Computed values

The recoil ejection of SiCl from the surface of Si(111), with one H on each top Si atom, then modified (H replaced by Cl: 7.8 per nm²) (kick along the outward normal to the group SiCl as a whole, which has 3 Si-Si bonds to the surface and whose Si lies 2.06 Å below the highest atom, 1.15 nm² cell at 0 K, one trajectory after a recoil of 8.435 eV) was studied in r²SCAN molecular dynamics, where its potential energy change at 10.16 fs equals 0.83 eV, its potential energy change at 21.43 fs equals 2.54 eV, its potential energy change at 36.61 fs equals 4.56 eV, its potential energy change at 53.55 fs equals 5.82 eV, its potential energy change at 78.44 fs equals 6.31 eV and its potential energy change at 106.33 fs equals 7.10 eV.
the vapor-phase ligand metathesis of WF$_6$ with SiH$_2$Cl$_2$ giving WClF$_5$ and SiH$_2$ClF was studied in ωB97X-D3(BJ), where its length of the new tungsten–chlorine bond in the first reaction product equals 2.26 Å, its Mayer bond order between the newly bonded W and Cl atoms in the first product equals 1.21, its charge on W in the first product from Hirshfeld population analysis equals 0.91 e, its Si-F bond length in the second product (bond formed by the reaction) equals 1.59 Å, its second-product Mayer bond order for the newly created Si–F bond equals 1.11 and its charge on the silicon centre in the second product by Hirshfeld partitioning equals 0.44 e.
Within CCSD(T)//PBE0-D3(BJ), the gas-phase reaction Al(NEtMe)3 + H2S → Al(NEtMe)2(SH) + HNEtMe (remark: not checked against measurements; the reactants first form a complex; the barrier from the reactants' complex may be much higher) is found to have an enthalpy of activation at 298 K (one step, relative to separated reactants) of -9.9 kJ/mol.
the aqueous cleavage of the Zn-O bond of Zn(OH)(H2O)2-OGa(OH)2(H2O) (a cluster model of an oxide of In, Ga, Zn or Sn, such as IGZO or ITO) by H2O2 (keeping its O-O bond) (+3 explicit H₂O, c(etchant) = 1 mol/L, metal first coordinates the entering group, alternative to the most favorable path found) was studied in r²SCAN-D4/SMD//B3LYP-D4 (remark: this method missed its lab check; the metal has fewer neighbors than in many solids, so may react far more easily than its film; the metal may hold too few waters; ωB97M-V's barriers on metals are below measured ones; forms with a further bridge, which can be much lower, were left out), where its Gibbs free energy barrier at 25 °C (largest rise from the reactants or any preceding minimum) equals 16.1 kJ/mol.
C11b WSi$_2$ with Ti substituted on W sites at the (114)[1$\bar{1}$0] symmetric tilt grain boundary (X_W substitutional at the GB, distance to GB plane 0.6 Å, one X atom per 0.82 nm²) was studied in r2SCAN meta-GGA (remark: not checked against measurements), where its energy change on moving the solute from a substitutional site in bulk WSi$_2$ to the segregation site equals -0.77 eV.
Within r²SCAN+rVV10, the reaction HCl(g) → Cl(surface) + 1/2 H2(g) on Cl adsorbed on clean cubic TaN(100), coverage 20.8 nm⁻² (cell area 0.77 nm²) (remark: not checked against measurements; a rebuilt layer, which a real surface needn't reach; r2SCAN+rVV10's magnetism here may be an artefact; the slab may be too thin; the starting surface has a lower form) is found to have a coverage-averaged reaction energy, 0 → this coverage of -1.36 eV.
A C atom (bonded to H, N and 2 C; one of 2 alike) of intact adsorbed SiH3(NiPr2) on bare Mo(110) (coverage 0.89 per nm²) was studied in PBEsol ΔSCF on r²SCAN+rVV10 geometries (remark: not checked against measurements; at best metastable, as a reacted form is lower), where its core-level C 1s binding-energy shift (relative to C bonded to H, N and 2 C in gaseous SiH3(NiPr2), after adding the adsorbate-free surface's work function) equals -0.95 eV.
Within HSE06 + transition-state theory with a kT/h prefactor, the oxygen vacancy near the interface between Al$_2$O$_3$ and Ga-terminated GaAs(001) (0.1 Å into the amorphous Al2O3 from interface 1, the upper cation-terminated (001) face of GaAs against Al2O3, total charge +1, reaction: H in the O vacancy → the vacancy + H on a nearby anion) (remark: one path at one site in one model; not checked against measurements) is found to have a log10 of the ZPE-corrected forward rate constant in s⁻¹ at 125 °C of -4.6 and a log10 of the ZPE-corrected forward rate constant in s⁻¹ at 400 °C of 2.8.
A surface N atom (bonded to 2 H and Si, and to B of the adsorbate; donating an H bond to N; level with the adsorbate-free surface's top heavy atom) beside intact adsorbed BH3 on (0001)-oriented β-Si$_3$N$_4$ with surface concentrations of 6.0 × 10¹⁴ NH$_2$/cm² and 6.0 × 10¹⁴ NH/cm² (adsorbed at an areal density of 0.67/nm²) was studied in HSE06 ΔSCF on r²SCAN+rVV10 geometries (remark: its lab check passed, but had no case like this), where its N 1s binding energy (referenced to the vacuum level of the adsorbate-free surface, calibrated to one measured line) equals 403.36 eV and its N 1s chemical shift referenced to the substrate's own N 1s line equals 2.93 eV.
Within harmonic transition-state theory on optB88-vdW//rev-vdW-DF2, the reaction Rh(CH$_2$CHCH$_2$)$_2$(a) → Rh(CH$_2$CHCH$_2$)(CH$_2$CHCH)(a) + H(a) on RhSi(011) in the MnP structure with Si termination (axes b < a < c) (remark: the same calculation in rev-vdW-DF2 missed its lab check on barriers) is found to have a log10(k$_1$/s⁻¹), forward step, T = 200 °C of 5.2, a log10(k$_1$/s⁻¹), forward step, T = 300 °C of 6.5, a log10(k$_1$/s⁻¹), forward step, T = 400 °C of 7.4 and a log10 of the backward rate constant in site⁻¹ s⁻¹ at 300 °C and unit coverages of 4.6.
Within r2SCAN meta-GGA, Mn solute at the Σ9(221)[1$\bar{1}$0] STGB in fcc Cu (solute coverage of one atom per 0.77 nm²) (remark: not checked against measurements) is found to have a FS segregation energy with the solute staying at the site exposed by cleavage, substitutional site in bulk Cu as zero (negative = bound) of -0.10 eV.
Within r2SCAN meta-GGA, a Ga atom (bonded to 4 O; 2.79 Å from the defect) at an O vacancy holding two H (charge 0; as two H on metals; the missing O was bonded to 3 In and 1 Zn; nearest metals Zn at 1.9 Å, In at 2.2 Å, In at 2.2 Å, In at 2.3 Å and Ga at 3.1 Å) in InGaZnO$_4$ quenched into the amorphous state at 3 K ps⁻¹ (remark: such values missed their lab check; a learned potential made the glass) is found to have a C_Q (e²qQ/h) of ⁷¹Ga of 14.9 MHz and an asymmetry parameter η of the electric field gradient tensor of 0.78.